Computed values

* HfZrS2Se2 (space group P2/m), sheet, 1 layer: PBE0@PBE theoretical band-gap energy 2.11 eV
* PaBr4 (space group #141), neutral native protactinium interstitial (Pa_i), supercell size: 30 atoms: GGA-PBEsol cell spin magnetic moment 11 Bohr magnetons, largest single-site spin moment (m_max) 1.429 Bohr magnetons
* Al4As2PSb (space group #8): LAK directionally averaged hole effective mass (harmonic mean) 0.278 m_e
* Mg6CdHgZn4O12 (space group #1): SevenNet-l3i5+D3(BJ) (machine-learned potential) formation energy per atom -1.92 eV/atom
* Ti4GeSi7 (space group #5): MS2 density of states within about 0.4 eV of the Fermi energy 0.347 states/eV per atom
* CoAl6 (space group #71), (010) surface plane, film 3.8 angstroms in thickness: GGA-PBE average nearest-neighbor distance 2.482 Å, vertical distance between the film's topmost and bottommost nuclei 4.310 Å, min. internuclear distance 2.365 Å
* LiO4I (space group #88), two-dimensional (2D) nanosheet, 1 layer thick: r2SCAN+D4 valence band maximum below the vacuum level 8.93 eV
* Al3GaF12 (space group #229): GGA-PBEsol electron effective mass m* 0.60 m_e
* TiMoS4 (space group #187), chlorine replacing sulfur (Cl_S) (next to 3 Mo), 6.25% Cl substitution: GFN1-xTB (tight binding) (remark: doubtful: it relaxed to a cell whose proportions differ from the given one's by over 8%) density of states within about 0.4 eV of the Fermi energy 0.338 states/eV per atom
* Sc4InN5 (space group #71), (010) surface plane, film 6.8 angstroms in thickness: HSE theoretical band-gap energy 1.81 eV
* CdCl2 (space group #115), two-dimensional (2D) nanosheet, thickness of 5 layers: r2SCAN+D3(BJ) (remark: doubtful: the cell may not be fully relaxed) thickness between the outermost atoms 23.94 Å, average interlayer distance d 5.255 Å
* PbSiO3 (space group #221), fluorine replacing oxygen (F_O), 1 out of 24: GGA-PBE lattice parameter a 3.779 Å, ⟨d⟩ from the doped site to its 2 NNs 2.114 Å, relative change in volume per atom 2.939 %
* C14 ZrMn2: GGA-PBE magnetization M 0.38 Bohr magnetons per atom
* InBN2 (space group P-4m2): HSE06@PBE theoretical band-gap energy 1.94 eV
* 3C-SiC, (110) surface plane, 6.2 Å layer with hydrogen surface passivation: r²SCAN valence band maximum below the vacuum level 5.36 eV
* InGaS3 (space group #161), (11-20) surface plane, film 9.5 angstroms in thickness: r²SCAN E_vac − E_CBM 5.28 eV
* Cu3Al2 (space group #12): EAM (force field) cell volume per atom 12.7 Å3/atom
* Sn4Ge2Se3Te3 (space group #6), neutral selenium vacancy (V_Se) (site 1 of 3), supercell size: 24 atoms: r²SCAN average outward displacement of the defect's nearest neighbors -0.236 Å, maximum host-atom displacement 1.562 Å
* beta-Si3N4, neutral native silicon interstitial (Si_i), 28-atom cell, N-rich growth conditions: GGA-PBE formation energy E_f 8.86 eV
* W2S3Se (space group #156): r2SCAN+rVV10 theoretical largest energy gap near the Fermi level 0.917 eV, theoretical ε(lowest unoccupied) − ε(highest occupied) 0.917 eV
* W3MoGeSi7 (space group #25): GGA-PBE density of states within about 0.4 eV of the Fermi energy 0.139 states/eV per atom
* InGaN2 (space group #156), (11-20) surface plane, film 8.4 angstroms in thickness: HSE06@PBE E_vac − E_CBM 4.44 eV
* Si4CGe3 (space group #38), neutral hydrogen in an interstitial position (H_i), supercell size: 32 atoms: GGA-PBE (remark: doubtful: the average over energy may be far from the value at the Fermi level itself, and can even change the other way) density of states within about 0.4 eV of the Fermi energy 0.141 states/eV per atom
* fluorite-type SrF2: GGA-PBEsol lattice parameter a 5.767 Å, calculated density 4.349 g/cm3, average nearest-neighbor distance 2.497 Å, min. internuclear distance 2.497 Å [lab value: a = 5.79 Å (CaF2 type), density = 4.24 g/cm³ (fluorite)]
* CsH2PO4 (space group P21/m), neutral O vacancy (site 1 of 3), 32-atom cell: GGA-PBEsol average outward displacement of the defect's nearest neighbors -1.034 Å, maximum host-atom displacement 1.051 Å
* SrHfZn2 (space group P4/mmm), (110) surface, 9.8 Å film: MACE-MPA-0 (machine-learned potential) γ_surf 0.69 J m⁻²
* CaO: HSE06@PBE theoretical smallest valence-to-conduction band gap at the same k-point 6.020 eV [lab value: smallest direct gap = 6.88 eV (NaCl type, single crystal, 2 K, direct gap at X point)]
* Pt3Au2Ag (space group Amm2), (010) surface, 4.2 Å film: BLYP (remark: doubtful: it includes the strain energy of another functional's geometry) γ_surf 1.01 J m⁻²
* LiAgBi2O6 (space group #146): SevenNet-l3i5 (machine-learned potential) incompressibility 65 GPa
* LiZn (space group #221), (110) surface plane, film 12.9 angstroms in thickness: GGA-PBE density of states within about 0.2 eV of the Fermi energy 0.402 states/eV per atom
* In3Ga2As5 (space group #8), neutral indium vacancy (V_In) (site 1 of 2), supercell size: 30 atoms: GGA-PBEsol theoretical ε(lowest unoccupied) − ε(highest occupied) 0.000 eV
* cubic perovskite CsSrF3: GGA-PBEsol incompressibility 44 GPa